[HSE06] La5Sn3Cl (space group P63/mcm), substitutional C impurity at the Cl site (C_{Cl}), site fraction 1/4: density of states within about 0.4 eV of the Fermi level = 0.518 states/eV per atom
[BEEF-vdW] MgV2O4 (space group I41/amd), substitutional Bi impurity at the vanadium site (Bi_{V}), site fraction 1/8: density of states within about 0.4 eV of the Fermi level = 0.584 states/eV per atom, spin polarisation near the Fermi level = 9.88 %, net spin moment of the cell = 1.945 μB, largest spin moment on one atom = 1.718 μB